Relaxed structures from a DFT study of interstitial F at the prismatic ⟨a⟩ edge dislocation in Zr (P63/mmc)

They can include metastable forms and reference structures, such as a clean host or a free molecule. Learned potentials proposed many of the starting structures, and made any amorphous part.

The defect in the dipole's cell (FZr648), relaxed in PBEsol with the first 422 atoms held:
649
Lattice="42.8226 0 0 1.4974 33.2304 0 0 0 10.2462" pbc="T T T"
Zr 42.098 1.768 0.001
Zr 2.595 1.905 0.001
Zr 5.899 1.98 0.001
Zr 9.207 1.999 0
Zr 12.515 1.992 0
Zr 15.815 1.95 0.001
Zr 37.131 4.336 0.002
Zr 40.414 4.427 0.001
Zr 20.778 4.509 0.001
Zr 0.894 4.551 0.001
Zr 17.471 4.646 0.001
Zr 4.231 4.682 0.001
Zr 7.544 4.727 0
Zr 10.853 4.735 0
Zr 14.162 4.714 0.001
Zr 28.981 7.032 0.002
Zr 32.212 7.011 0.002
Zr 35.45 7.041 0.002
Zr 25.745 7.098 0.002
Zr 38.702 7.116 0.001
Zr 22.488 7.199 0.002
Zr 41.988 7.227 0.001
Zr 19.185 7.325 0.002
Zr 2.51 7.369 0
Zr 5.886 7.537 -0.001
Zr 15.815 7.493 0.002
Zr 9.193 7.571 0
Zr 12.492 7.559 0
Zr 27.467 9.833 0.002
Zr 30.615 9.784 0.002
Zr 33.768 9.786 0.002
Zr 36.917 9.84 0.002
Zr 24.33 9.92 0.002
Zr 40.05 9.937 0.001
Zr 21.213 10.041 0.002
Zr 43.151 10.082 0
Zr 18.153 10.219 0.001
Zr 3.355 10.304 0
Zr 6.324 10.525 0
Zr 15.158 10.459 0
Zr 9.267 10.57 -0.001
Zr 12.204 10.558 0.001
Zr 29.077 12.608 0.002
Zr 32.178 12.577 0.002
Zr 35.278 12.61 0.002
Zr 25.98 12.685 0.002
Zr 38.373 12.695 0.002
Zr 22.896 12.801 0.002
Zr 41.447 12.831 0.001
Zr 1.659 13.036 0
Zr 19.847 12.976 0.001
Zr 4.687 13.236 0
Zr 16.818 13.181 0.001
Zr 7.727 13.33 0
Zr 10.751 13.344 0
Zr 13.777 13.309 0.001
Zr 36.757 15.468 0.002
Zr 24.507 15.57 0.001
Zr 39.818 15.588 0.002
Zr 21.46 15.733 0.001
Zr 42.86 15.772 0.001
Zr 18.414 15.911 0.001
Zr 3.085 15.954 0
Zr 15.351 16.044 0
Zr 6.154 16.076 0
Zr 9.221 16.135 0
Zr 12.281 16.124 0
Zr 41.251 18.511 0.001
Zr 1.485 18.677 0.001
Zr 19.999 18.65 0.001
Zr 4.565 18.797 0
Zr 16.923 18.771 0
Zr 7.654 18.88 0
Zr 10.747 18.906 0
Zr 13.839 18.861 0
Zr 42.685 21.39 0.002
Zr 2.952 21.513 0.001
Zr 18.519 21.497 0
Zr 6.061 21.604 0
Zr 12.302 21.647 0
Zr 15.416 21.59 0
Zr 9.18 21.653 0
Zr 1.312 24.213 0.001
Zr 4.434 24.31 0.001
Zr 17.028 24.303 0
Zr 7.579 24.374 0
Zr 10.735 24.395 0
Zr 13.888 24.37 0
Zr 2.624 26.989 0.001
Zr 5.873 27.066 0.001
Zr 9.109 27.109 0
Zr 12.341 27.111 0
Zr 15.57 27.069 0
Zr 43.692 29.613 0.001
Zr 4.163 29.723 0.001
Zr 17.263 29.738 0
Zr 7.441 29.791 0
Zr 10.717 29.817 0
Zr 13.992 29.8 0
Zr 2.478 32.367 0.001
Zr 5.774 32.464 0.001
Zr 9.064 32.509 0
Zr 12.359 32.514 0
Zr 15.648 32.483 0.001
Zr 40.465 0.885 2.563
Zr 0.959 1.019 2.562
Zr 17.437 1.04 2.562
Zr 4.252 1.104 2.562
Zr 7.548 1.144 2.562
Zr 10.858 1.146 2.562
Zr 14.158 1.115 2.562
Zr 38.778 3.525 2.563
Zr 42.074 3.641 2.563
Zr 19.111 3.702 2.562
Zr 2.565 3.772 2.562
Zr 5.868 3.815 2.562
Zr 9.192 3.811 2.562
Zr 12.52 3.81 2.562
Zr 15.829 3.793 2.562
Zr 33.822 6.127 2.563
Zr 24.126 6.227 2.563
Zr 37.06 6.177 2.563
Zr 20.871 6.325 2.563
Zr 40.314 6.259 2.563
Zr 0.78 6.364 2.562
Zr 4.149 6.444 2.561
Zr 7.514 6.436 2.561
Zr 10.855 6.436 2.562
Zr 14.204 6.439 2.563
Zr 17.565 6.43 2.563
Zr 32.183 8.837 2.564
Zr 25.886 8.916 2.563
Zr 29.029 8.854 2.564
Zr 35.339 8.866 2.564
Zr 38.481 8.937 2.563
Zr 22.765 9.011 2.563
Zr 41.598 9.038 2.562
Zr 19.672 9.122 2.563
Zr 1.852 9.156 2.561
Zr 7.788 9.242 2.561
Zr 10.742 9.245 2.56
Zr 13.693 9.245 2.559
Zr 4.849 9.253 2.56
Zr 16.643 9.253 2.563
Zr 27.494 11.63 2.563
Zr 30.61 11.58 2.564
Zr 33.733 11.583 2.563
Zr 36.851 11.641 2.563
Zr 24.39 11.719 2.563
Zr 39.957 11.738 2.563
Zr 21.299 11.835 2.563
Zr 43.042 11.869 2.562
Zr 3.256 12.031 2.561
Zr 18.245 11.991 2.562
Zr 6.252 12.135 2.561
Zr 9.245 12.12 2.561
Zr 12.247 12.128 2.562
Zr 15.234 12.129 2.562
Zr 32.161 14.324 2.564
Zr 25.983 14.445 2.563
Zr 29.068 14.361 2.563
Zr 35.254 14.362 2.564
Zr 38.341 14.453 2.564
Zr 22.905 14.56 2.562
Zr 41.419 14.58 2.563
Zr 19.847 14.716 2.562
Zr 1.649 14.751 2.562
Zr 4.686 14.91 2.562
Zr 16.806 14.877 2.562
Zr 7.721 14.977 2.562
Zr 10.741 14.984 2.562
Zr 13.764 14.97 2.562
Zr 39.817 17.304 2.563
Zr 21.44 17.472 2.562
Zr 42.862 17.494 2.562
Zr 18.396 17.64 2.562
Zr 3.083 17.668 2.562
Zr 6.146 17.778 2.561
Zr 9.209 17.829 2.561
Zr 12.265 17.821 2.561
Zr 15.333 17.754 2.562
Zr 41.238 20.234 2.563
Zr 1.455 20.429 2.563
Zr 16.929 20.532 2.562
Zr 4.534 20.555 2.562
Zr 7.631 20.631 2.562
Zr 13.832 20.615 2.561
Zr 10.731 20.654 2.562
Zr 42.577 23.181 2.563
Zr 2.863 23.314 2.562
Zr 6 23.404 2.562
Zr 12.303 23.443 2.561
Zr 15.45 23.387 2.561
Zr 9.15 23.45 2.561
Zr 43.78 26.027 2.563
Zr 4.234 26.131 2.562
Zr 17.187 26.119 2.561
Zr 7.483 26.199 2.562
Zr 10.718 26.221 2.562
Zr 13.95 26.192 2.561
Zr 2.528 28.824 2.562
Zr 5.808 28.908 2.562
Zr 15.611 28.906 2.561
Zr 9.079 28.956 2.562
Zr 12.346 28.957 2.561
Zr 43.67 31.486 2.562
Zr 4.143 31.59 2.562
Zr 17.265 31.596 2.562
Zr 7.425 31.656 2.562
Zr 10.708 31.683 2.562
Zr 13.991 31.662 2.562
Zr 42.098 1.768 5.124
Zr 2.595 1.905 5.124
Zr 5.899 1.98 5.124
Zr 9.207 1.999 5.123
Zr 12.515 1.992 5.123
Zr 15.815 1.95 5.124
Zr 37.131 4.336 5.125
Zr 40.414 4.427 5.124
Zr 20.778 4.509 5.124
Zr 0.894 4.551 5.124
Zr 17.471 4.646 5.124
Zr 4.231 4.682 5.124
Zr 7.544 4.728 5.123
Zr 10.853 4.735 5.123
Zr 14.162 4.714 5.124
Zr 28.981 7.032 5.125
Zr 32.212 7.011 5.125
Zr 35.45 7.041 5.125
Zr 25.745 7.098 5.125
Zr 38.702 7.116 5.125
Zr 22.489 7.199 5.125
Zr 41.988 7.227 5.124
Zr 19.185 7.325 5.125
Zr 2.51 7.369 5.123
Zr 5.886 7.537 5.122
Zr 15.815 7.493 5.125
Zr 9.193 7.571 5.123
Zr 12.492 7.559 5.123
Zr 27.467 9.833 5.125
Zr 30.615 9.784 5.125
Zr 33.768 9.786 5.125
Zr 36.917 9.84 5.125
Zr 24.33 9.92 5.125
Zr 40.05 9.937 5.124
Zr 21.213 10.041 5.125
Zr 43.151 10.082 5.123
Zr 18.153 10.219 5.124
Zr 3.355 10.304 5.123
Zr 6.324 10.525 5.123
Zr 15.158 10.459 5.123
Zr 9.267 10.57 5.123
Zr 12.204 10.558 5.124
Zr 29.077 12.608 5.125
Zr 32.178 12.577 5.125
Zr 35.278 12.609 5.125
Zr 25.98 12.685 5.125
Zr 38.373 12.694 5.125
Zr 22.896 12.801 5.125
Zr 41.447 12.831 5.124
Zr 1.659 13.036 5.123
Zr 19.847 12.975 5.125
Zr 4.687 13.236 5.123
Zr 16.818 13.181 5.124
Zr 7.727 13.33 5.123
Zr 10.75 13.344 5.123
Zr 13.776 13.309 5.124
Zr 36.757 15.468 5.125
Zr 24.507 15.57 5.124
Zr 39.818 15.588 5.125
Zr 21.46 15.733 5.124
Zr 42.86 15.772 5.124
Zr 18.414 15.911 5.124
Zr 3.085 15.954 5.123
Zr 15.351 16.044 5.124
Zr 6.154 16.076 5.123
Zr 9.221 16.135 5.123
Zr 12.281 16.124 5.123
Zr 41.251 18.511 5.124
Zr 1.485 18.677 5.124
Zr 19.999 18.65 5.124
Zr 4.565 18.797 5.123
Zr 16.923 18.771 5.124
Zr 7.654 18.88 5.123
Zr 10.747 18.906 5.123
Zr 13.839 18.861 5.123
Zr 42.685 21.39 5.125
Zr 2.952 21.513 5.124
Zr 18.519 21.497 5.123
Zr 6.061 21.604 5.123
Zr 12.302 21.647 5.123
Zr 15.416 21.59 5.123
Zr 9.18 21.653 5.123
Zr 1.312 24.213 5.125
Zr 4.434 24.31 5.124
Zr 17.028 24.303 5.123
Zr 7.579 24.374 5.123
Zr 10.735 24.395 5.123
Zr 13.888 24.37 5.123
Zr 2.624 26.989 5.124
Zr 5.873 27.066 5.124
Zr 9.109 27.109 5.123
Zr 12.341 27.111 5.123
Zr 15.57 27.069 5.123
Zr 43.693 29.613 5.124
Zr 4.163 29.723 5.124
Zr 17.263 29.738 5.123
Zr 7.441 29.791 5.123
Zr 10.717 29.817 5.123
Zr 13.992 29.8 5.123
Zr 2.478 32.367 5.124
Zr 5.774 32.464 5.124
Zr 9.064 32.509 5.124
Zr 12.359 32.514 5.123
Zr 15.648 32.483 5.124
Zr 40.465 0.885 7.686
Zr 0.959 1.019 7.685
Zr 17.437 1.04 7.685
Zr 4.252 1.104 7.685
Zr 7.547 1.144 7.685
Zr 10.857 1.146 7.685
Zr 14.158 1.115 7.685
Zr 38.778 3.526 7.686
Zr 42.074 3.641 7.686
Zr 19.111 3.702 7.685
Zr 2.565 3.772 7.686
Zr 5.868 3.815 7.685
Zr 9.192 3.811 7.685
Zr 12.52 3.81 7.685
Zr 15.829 3.793 7.685
Zr 33.822 6.127 7.686
Zr 24.126 6.227 7.686
Zr 37.06 6.177 7.686
Zr 20.871 6.325 7.686
Zr 40.314 6.259 7.686
Zr 0.78 6.364 7.685
Zr 4.149 6.444 7.684
Zr 7.513 6.436 7.684
Zr 10.855 6.436 7.685
Zr 14.203 6.439 7.686
Zr 17.565 6.43 7.686
Zr 32.183 8.837 7.687
Zr 25.886 8.916 7.686
Zr 29.029 8.854 7.687
Zr 35.339 8.866 7.687
Zr 38.481 8.937 7.686
Zr 22.765 9.011 7.686
Zr 41.598 9.038 7.685
Zr 19.672 9.122 7.686
Zr 1.852 9.156 7.684
Zr 7.788 9.242 7.684
Zr 10.742 9.245 7.683
Zr 13.693 9.245 7.682
Zr 4.849 9.253 7.683
Zr 16.643 9.253 7.686
Zr 27.495 11.63 7.686
Zr 30.61 11.58 7.687
Zr 33.733 11.583 7.687
Zr 36.851 11.641 7.686
Zr 24.39 11.719 7.686
Zr 39.957 11.738 7.686
Zr 21.299 11.835 7.686
Zr 43.042 11.869 7.685
Zr 3.256 12.031 7.684
Zr 18.245 11.991 7.685
Zr 6.252 12.135 7.684
Zr 9.245 12.12 7.684
Zr 12.247 12.129 7.685
Zr 15.234 12.129 7.685
Zr 32.161 14.324 7.687
Zr 25.983 14.445 7.686
Zr 29.068 14.36 7.687
Zr 35.254 14.362 7.687
Zr 38.341 14.453 7.687
Zr 22.905 14.56 7.686
Zr 41.419 14.58 7.686
Zr 19.847 14.716 7.685
Zr 1.649 14.751 7.685
Zr 4.686 14.91 7.685
Zr 16.806 14.877 7.685
Zr 7.721 14.977 7.685
Zr 10.741 14.984 7.685
Zr 13.764 14.969 7.685
Zr 39.817 17.304 7.686
Zr 21.44 17.472 7.685
Zr 42.862 17.494 7.685
Zr 18.396 17.64 7.685
Zr 3.083 17.668 7.685
Zr 6.146 17.778 7.684
Zr 9.209 17.829 7.684
Zr 12.265 17.821 7.684
Zr 15.333 17.754 7.685
Zr 41.238 20.234 7.686
Zr 1.455 20.429 7.686
Zr 16.929 20.532 7.684
Zr 4.534 20.555 7.685
Zr 7.631 20.631 7.685
Zr 13.832 20.615 7.684
Zr 10.731 20.654 7.685
Zr 42.577 23.181 7.686
Zr 2.863 23.314 7.685
Zr 6 23.404 7.685
Zr 12.303 23.443 7.684
Zr 15.45 23.387 7.684
Zr 9.15 23.45 7.684
Zr 43.78 26.027 7.686
Zr 4.234 26.131 7.685
Zr 17.187 26.119 7.684
Zr 7.483 26.199 7.685
Zr 10.719 26.221 7.684
Zr 13.95 26.192 7.684
Zr 2.528 28.824 7.685
Zr 5.808 28.908 7.685
Zr 15.611 28.906 7.684
Zr 9.079 28.956 7.684
Zr 12.346 28.957 7.685
Zr 43.67 31.486 7.686
Zr 4.143 31.59 7.685
Zr 17.265 31.596 7.685
Zr 7.425 31.656 7.685
Zr 10.708 31.683 7.685
Zr 13.991 31.662 7.685
Zr 32.23 1.546 0.005
Zr 25.673 1.622 0.004
Zr 28.947 1.569 0.003
Zr 35.515 1.587 -0.001
Zr 38.799 1.659 0.001
Zr 19.102 1.845 0.001
Zr 27.326 4.315 0.003
Zr 30.589 4.271 0.003
Zr 33.858 4.28 0.002
Zr 24.056 4.398 0.001
Zr 30.637 15.402 0.002
Zr 33.694 15.401 0.003
Zr 27.57 15.462 0.003
Zr 29.132 18.248 0.002
Zr 32.159 18.236 0.002
Zr 26.094 18.339 0.001
Zr 35.176 18.255 0.002
Zr 38.214 18.343 0.002
Zr 23.055 18.493 0.001
Zr 30.652 21.081 0.022
Zr 36.638 21.097 0.002
Zr 24.657 21.224 0
Zr 39.64 21.226 0.004
Zr 21.607 21.376 0.002
Zr 26.271 23.992 0.017
Zr 35.086 24.006 0.027
Zr 38.035 23.976 0.003
Zr 41.047 24.099 0.003
Zr 20.147 24.204 0
Zr 25.353 26.794 0.005
Zr 35.474 26.796 0.012
Zr 38.82 26.788 0.003
Zr 22.057 26.894 0
Zr 42.169 26.888 0.001
Zr 18.802 26.991 -0.001
Zr 28.794 32.112 0.017
Zr 32.072 32.084 0.019
Zr 38.692 32.144 0.002
Zr 41.985 32.233 0.001
Zr 22.21 32.293 0.002
Zr 18.926 32.407 0
Zr 28.664 26.739 0.064
Zr 32.175 26.757 0.075
Zr 30.422 29.488 0.068
Zr 35.409 28.5 2.55
Zr 25.454 28.569 2.548
Zr 27.287 0.747 2.568
Zr 30.583 0.722 2.569
Zr 33.881 0.731 2.56
Zr 24.005 0.817 2.56
Zr 37.166 0.784 2.562
Zr 20.72 0.932 2.561
Zr 28.944 3.428 2.568
Zr 32.222 3.418 2.563
Zr 25.672 3.484 2.563
Zr 35.498 3.452 2.563
Zr 22.398 3.579 2.562
Zr 30.589 6.118 2.564
Zr 27.359 6.154 2.564
Zr 30.621 17.1 2.562
Zr 33.684 17.096 2.564
Zr 27.551 17.17 2.563
Zr 36.752 17.172 2.563
Zr 24.487 17.298 2.562
Zr 29.119 19.907 2.563
Zr 32.152 19.877 2.563
Zr 35.173 19.906 2.562
Zr 26.082 20.029 2.561
Zr 38.213 20.022 2.564
Zr 23.055 20.228 2.561
Zr 20.009 20.408 2.562
Zr 30.691 22.653 2.586
Zr 33.621 22.651 2.554
Zr 36.56 22.728 2.565
Zr 27.734 22.752 2.555
Zr 24.75 22.987 2.558
Zr 39.537 22.974 2.566
Zr 21.696 23.165 2.561
Zr 18.585 23.294 2.562
Zr 27.097 25.725 2.609
Zr 30.451 25.666 2.557
Zr 33.771 25.653 2.606
Zr 37.078 25.704 2.573
Zr 23.742 25.884 2.564
Zr 40.456 25.893 2.563
Zr 20.442 26.013 2.561
Zr 28.779 28.518 2.557
Zr 32.085 28.508 2.558
Zr 38.718 28.562 2.559
Zr 22.155 28.706 2.558
Zr 42.052 28.706 2.562
Zr 18.878 28.818 2.56
Zr 33.743 31.245 2.551
Zr 27.118 31.282 2.55
Zr 30.422 31.263 2.603
Zr 37.044 31.258 2.56
Zr 40.349 31.347 2.561
Zr 23.832 31.374 2.559
Zr 20.539 31.497 2.56
Zr 28.946 1.546 5.128
Zr 32.236 1.548 5.127
Zr 25.667 1.624 5.126
Zr 35.519 1.589 5.124
Zr 22.392 1.722 5.123
Zr 38.8 1.66 5.124
Zr 19.101 1.846 5.123
Zr 27.324 4.311 5.127
Zr 30.591 4.267 5.127
Zr 33.858 4.28 5.125
Zr 24.056 4.398 5.125
Zr 30.637 15.402 5.123
Zr 33.695 15.401 5.125
Zr 27.57 15.462 5.125
Zr 29.132 18.246 5.123
Zr 32.159 18.235 5.123
Zr 26.092 18.336 5.125
Zr 35.176 18.255 5.125
Zr 38.214 18.343 5.125
Zr 23.054 18.492 5.125
Zr 27.662 21.088 5.12
Zr 30.649 21.077 5.127
Zr 33.648 21.103 5.117
Zr 36.637 21.099 5.128
Zr 24.653 21.22 5.124
Zr 39.64 21.227 5.127
Zr 21.605 21.374 5.124
Zr 26.25 23.967 5.137
Zr 29.201 23.967 5.087
Zr 32.139 23.978 5.141
Zr 35.098 23.991 5.148
Zr 38.036 23.973 5.128
Zr 23.23 24.089 5.122
Zr 41.047 24.1 5.127
Zr 20.147 24.204 5.124
Zr 25.348 26.796 5.128
Zr 35.469 26.795 5.13
Zr 38.827 26.788 5.125
Zr 22.052 26.893 5.123
Zr 42.169 26.888 5.125
Zr 18.802 26.991 5.123
Zr 27.08 29.431 5.092
Zr 30.423 29.408 5.149
Zr 33.786 29.424 5.093
Zr 37.097 29.422 5.118
Zr 23.808 29.521 5.118
Zr 40.383 29.48 5.123
Zr 20.531 29.64 5.122
Zr 28.758 32.102 5.139
Zr 32.106 32.075 5.14
Zr 35.413 32.095 5.118
Zr 38.697 32.145 5.121
Zr 25.484 32.182 5.118
Zr 41.987 32.234 5.124
Zr 22.207 32.293 5.121
Zr 18.925 32.407 5.123
Zr 28.737 26.784 5.158
Zr 32.117 26.795 5.153
Zr 30.457 25.586 7.632
Zr 32.145 28.544 7.639
Zr 28.718 28.561 7.643
Zr 27.285 0.747 7.688
Zr 30.585 0.72 7.689
Zr 33.881 0.73 7.684
Zr 24.005 0.817 7.684
Zr 37.17 0.784 7.685
Zr 20.717 0.932 7.684
Zr 28.945 3.426 7.685
Zr 32.223 3.416 7.689
Zr 25.671 3.484 7.689
Zr 35.498 3.452 7.686
Zr 22.398 3.58 7.686
Zr 30.589 6.117 7.686
Zr 27.36 6.154 7.686
Zr 30.621 17.097 7.685
Zr 33.685 17.093 7.687
Zr 27.55 17.168 7.687
Zr 36.753 17.171 7.686
Zr 24.487 17.298 7.686
Zr 29.122 19.898 7.686
Zr 32.15 19.865 7.686
Zr 35.175 19.905 7.686
Zr 26.082 20.029 7.685
Zr 38.214 20.023 7.688
Zr 23.055 20.23 7.686
Zr 20.01 20.408 7.685
Zr 30.685 22.606 7.694
Zr 33.621 22.657 7.669
Zr 36.559 22.732 7.694
Zr 27.741 22.759 7.667
Zr 24.755 22.99 7.688
Zr 39.538 22.972 7.691
Zr 21.697 23.165 7.686
Zr 18.585 23.294 7.685
Zr 27.098 25.729 7.699
Zr 33.767 25.66 7.708
Zr 37.074 25.708 7.691
Zr 23.744 25.887 7.683
Zr 40.454 25.892 7.688
Zr 20.443 26.013 7.686
Zr 35.4 28.52 7.666
Zr 25.46 28.59 7.667
Zr 38.716 28.56 7.685
Zr 22.158 28.706 7.683
Zr 42.052 28.705 7.686
Zr 18.879 28.818 7.684
Zr 30.423 31.248 7.691
Zr 33.761 31.237 7.673
Zr 27.1 31.278 7.672
Zr 37.057 31.265 7.685
Zr 40.35 31.348 7.685
Zr 23.82 31.382 7.685
Zr 20.539 31.499 7.684
F 30.421 27.499 8.977
Zr 22.394 1.721 10.245
Zr 27.661 21.098 10.238
Zr 33.651 21.108 10.236
Zr 29.216 23.948 10.225
Zr 32.142 23.965 10.232
Zr 23.233 24.094 10.244
Zr 27.106 29.421 10.241
Zr 33.76 29.407 10.24
Zr 37.081 29.425 10.242
Zr 23.818 29.522 10.242
Zr 40.379 29.48 10.244
Zr 20.534 29.641 10.243
Zr 35.399 32.094 10.243
Zr 25.497 32.181 10.244
